First-principles data

rev-vdW-DF2 run on EtNH2 adsorbed on bare C54-TiSi2(001), coverage 0.64 per nm², intact (remark: the thin slab distorts; the surface is metastable, as it has a lower form) finished: shortest N(adsorbate)-Ti(surface) bond length = 2.25 Å
rev-vdW-DF2 run on (3-aminopropyl)triethoxysilane adsorbed on TiN(111), with a full layer of O in the places of the next N, coverage 0.68 per nm², intact (remark: an idealized termination; a bond of the surface opens) finished: shortest N(adsorbate)-Ti(surface) bond length = 2.09 Å
r2SCAN+rVV10 run on Ti(NMe2)4 adsorbed on hydroxylated anatase TiO2(001), with 4.7 terminal OH per nm², associative (non-dissociative) adsorption at 0.78 nm⁻² (remark: the real surface's reconstruction is left out; at best metastable, as a reacted form is lower in r2SCAN+rVV10) finished: shortest N(adsorbate)-Ti(surface) bond length = 2.12 Å, shortest Ti(adsorbate)-O(surface) bond length = 2.01 Å, largest Δd(Ti-N) on adsorption = 0.245 Å, largest Δd(C-N) on adsorption = 0.032 Å, largest Δd(C-H) on adsorption = -0.018 Å